Computed values

Formula, Space group, Functional, Result, expt.
NaAg3O2, #72, r2SCAN, mh* along the heaviest direction 5.07 mₑ; smallest direct gap between the top two valence bands near the band edge 0.07 eV, -
RbNaNb2O6, Amm2, r2SCAN, volume per atom 13.2 Å³ per atom, -
BaCuSi, #194, r2SCAN+rVV10, formation energy from the elements -0.31 eV per atom, -
ordered Sn2.5Si0.5O6P, #45, r2SCAN+rVV10, calculated bandgap energy 3.62 eV, -
CaRhN, P42/mmc, PBEsol, smallest principal value of the phonon-limited resistivity tensor at room temperature 10.17 μΩ·cm; resistivity anisotropy ρ_max/ρ_min 5.51; phonon contribution to the electrical resistivity at 77 K (Ziman formula) 2.58 μΩ·cm; phonon-limited TCR at room temperature 0.382 % per K; Drude relaxation time at room temperature 12.3 fs; PBEsol plasma energy 5.33 eV, -
Li2MoO3 (lithium molybdate(IV)), #2, r2SCAN+U, calculated bandgap energy 1.32 eV, -
Na2Ga2As2O7, P-3, HSE06, calculated bandgap energy 5.27 eV, -
RbNaMg3Te4, #3, r2SCAN+rVV10, net magnetic moment μ 0.00 Bohr magnetons per atom, -
CsGaH3, #12, r2SCAN, net magnetic moment μ 0.00 Bohr magnetons per atom, -
CuP4S3Br, P-1, r2SCAN+rVV10, volume per atom 23.4 Å³ per atom, -
SrHfZrSnO6, #146, r2SCAN+rVV10, energy relative to the most stable decomposition products 112 meV/atom, -
BSeBr, #62, the Bethe-Salpeter equation (on r2SCAN's bands), "S1 exciton binding energy (BSE) 0.810 eV; first bright exciton energy above S1 0.000 meV; first bright exciton's total oscillator strength 2.96 per nm³; oscillator strength f of the lowest-energy bright exciton, maximized over light polarization 8.9 per nm³; E(S1) − E(T1) 194.5 meV", -
CaPtN, P42/mmc, r2SCAN, volumetric mass density 8.21 g/cm³; energy relative to the most stable decomposition products -7 meV/atom; cohesive energy 5.03 eV per atom; total DOS at the Fermi energy 0.29 per eV per atom, -
CaPtGe, I41md, r2SCAN, formation energy from the elements -0.96 eV per atom, -
AgI, P63mc, r2SCAN+rVV10, volumetric mass density 6.13 g/cm³; energy relative to the most stable decomposition products -96 meV/atom; cohesive energy 2.58 eV per atom, "AgI (phase not stated): density 5.67 g/cm³ (298 K), cohesive energy 109 kcal/mol (four-coordinate structure)"
Sr3O2(O2), #12, DD-r2SCANH with spin-orbit coupling, DD-r²SCANH Eg(min. direct) − Eg(fundamental) 0.05 eV, -